Simulation summary

According to r2SCAN+SOC, holes in LaSbO4 (P21/c) has a highest power factor over relaxation time (300 K) of 12 ×10¹⁰ W/(m K² s), a highest power factor over relaxation time (600 K) of 22 ×10¹⁰ W/(m K² s) and a highest power factor over relaxation time (900 K) of 23 ×10¹⁰ W/(m K² s).
According to r2SCAN+SOC, electrons in KBe2(BO3)F2 (potassium beryllium fluoroborate) (R-3c, no. 167) has a highest power factor over relaxation time (300 K) of 3.2 ×10¹⁰ W/(m K² s), a highest power factor over relaxation time (600 K) of 9.6 ×10¹⁰ W/(m K² s) and a highest power factor over relaxation time (900 K) of 18 ×10¹⁰ W/(m K² s).